First-principles data

- rhombohedral LaZrN₂ (space group R3̄m, No. 166), +2.25% biaxial strain in the (0001) plane: WC near-Fermi-level density of states (DOS, window half-width ≈ 0.2 eV) 0.273 states/eV per atom, average electron speed at the Fermi level 7.268 10⁵ m/s
- cubic NbMoRuPt (space group F4̄3m, No. 216): vdW-DF3-opt1 near-Fermi-level density of states (DOS, window half-width ≈ 0.2 eV) 1.119 states/eV per atom, average electron speed at the Fermi level 3.213 10⁵ m/s
- tetragonal Mn₂CoGe (space group P4/mmm, No. 123), -1.5% biaxial strain in the (001) plane: rVV10 near-Fermi-level density of states (DOS, window half-width ≈ 0.2 eV) 0.817 states/eV per atom, average electron speed at the Fermi level 2.157 10⁵ m/s, near-EF spin polarization -31.35 %, maximum local spin moment 2.192 μB, magnetocrystalline anisotropy per atom (positive favours an easy axis over an easy plane) 0.075 meV per atom, magnetocrystalline anisotropy constant K (K > 0 for an easy axis) 0.994 MJ/m³
- trigonal GeC (space group P3m1, No. 156): GFN1-xTB (tight binding) (remark: doubtful: it relaxed to a cell whose proportions differ from the given one's by over 8%) near-Fermi-level density of states (DOS, window half-width ≈ 0.2 eV) 0.214 states/eV per atom
- rhombohedral Sr₄AgAu₂Bi (space group R3̄m, No. 166): r2SCAN meta-GGA near-Fermi-level density of states (DOS, window half-width ≈ 0.2 eV) 0.408 states/eV per atom
- tetragonal SrPd₂SnP (space group I4mm, No. 107), +1.2% biaxial strain in the (001) plane: DFT (PBEsol) near-Fermi-level density of states (DOS, window half-width ≈ 0.2 eV) 0.427 states/eV per atom, strain energy per atom 1.778 meV per atom, average of the two in-plane principal stresses (tension taken as positive) 1.294 GPa
- hexagonal KCuH₃ (space group P6₃/mmc, No. 194): MGGAC near-Fermi-level density of states (DOS, window half-width ≈ 0.2 eV) 0.194 states/eV per atom
- tetragonal Nb₃MoRu₂ (space group P4/mmm, No. 123), -1.5% uniaxial strain along [001]: DFT (PBEsol) (remark: doubtful: the k-mesh, or the interpolation on it, may be too coarse) near-Fermi-level density of states (DOS, window half-width ≈ 0.2 eV) 0.788 states/eV per atom